Calculated properties

Crystal & Symmetry & System & Theory & Remark & Frequency of the lowest Γ-point optical mode (negative values denote imaginary frequencies) [1/cm] \\
\hline
ordered In$_{0.5}$Al$_{0.5}$P$_{0.5}$As$_{0.5}$ & Pmn2$_1$ & lattice parameters set to InGaPAs values & r²SCAN & - & 66.77 \\
LiLuNiGe & F$\bar{4}$3m & - & optB86b-vdW & - & 159.0 \\
SrRhGaO6 & P312 & - & PET-OMat-S (machine-learned potential) & - & 116.0 \\
CrAuPd$_6$ & P4/mmm & - & PBEsol & not the ground state & 90.12 \\
MgY$_2$Pd$_3$ & P4/mmm & - & PET-OMat-S (machine-learned potential) & - & 65.53 \\
ZrTa$_2$Fe$_3$ & P4/mmm & - & HSE06 & doubtful & -93.86 \\
RuVCoGa & F-43m & - & HSE06 & - & 209.6 \\
LiZn$_2$AlO$_4$ & I$\bar{4}$2m & - & MACE-MPA-0 (machine-learned potential) & - & 153.3 \\
Sc$_2$SeTe$_2$ & R$\bar{3}$m & - & r²SCAN+rVV10 & - & 53.74 \\
Au2NiSn & P4/mmm & - & LDA & - & 35.05 \\
NaLi$_2$Rh$_3$Te$_6$ & R$\bar{3}$ & - & MACE-MPA-0+D3(BJ) (machine-learned potential) & - & 61.50 \\
CoAu$_2$Ga$_2$ & P3m1 & - & PBEsol & - & 51.48 \\
Lu2CN2O2 & P-3m1 & - & SevenNet-l3i5 (machine-learned potential) & - & 92.31 \\
Eu$_2$Pd$_2$Ag & C2/c & - & PBEsol & - & 58.14 \\
Ba2PtIrSb2 & P-6m2 & - & PBEsol & - & 39.07 \\
Mg2BeCd3S6 & P3m1 & - & PBEsol & - & 27.25 \\
La6YSe8 & Fm-3m & - & r²SCAN & - & 66.57 \\
Mg$_3$LiAg$_2$ & P4/mmm & - & SevenNet-0 (machine-learned potential) & - & 59.44 \\
Fe5GaGe2 & I4/mmm & - & PET-OMat-S (machine-learned potential) & - & 100.8 \\
MgSn$_3$N$_4$ & Pm$\bar{3}$m & - & HSE06 & - & 106.0 \\
NpB2Si & R-3m & - & PET-OMat-S (machine-learned potential) & - & -167.1 \\
Sb$_4$GaAs$_5$ & I$\bar{4}$ & - & PET-OMat-S (machine-learned potential) & - & 15.47 \\
CsCdZn3As3 & Pmm2 & - & PET-MAD-S 1.6 (machine-learned potential) & - & -40.72 \\
Pb$_2$Sn$_2$MgS$_5$ & R3m & - & MACE-MPA-0 (machine-learned potential) & - & 29.34 \\